According to r2SCAN+rVV10, melt-quenched amorphous 50.5La₂O₃·25.7Ta₂O₅·14.3Al₂O₃·9.5HfO₂ (remark: a learned potential made the glass; this method failed its lab check; its conductivities tend to be low) has a Allen-Feldman thermal conductivity (100 K) of 0.375 W/(m K), a Allen-Feldman thermal conductivity (150 K) of 0.499 W/(m K), a Allen-Feldman thermal conductivity (200 K) of 0.588 W/(m K), a Allen-Feldman thermal conductivity (250 K) of 0.650 W/(m K), a Allen-Feldman thermal conductivity (400 K) of 0.749 W/(m K) and a Allen-Feldman thermal conductivity (500 K) of 0.780 W/(m K).
At the r2SCAN+rVV10 level, melt-quenched amorphous Si₄₉C₅₁ (at.%, ρ = 2.469 g/cm³) (remark: a learned potential made the glass; the glass is under strong stress; this method failed its lab check; its conductivities tend to be low) shows a Allen-Feldman thermal conductivity (600 K) of 1.40 W/(m K).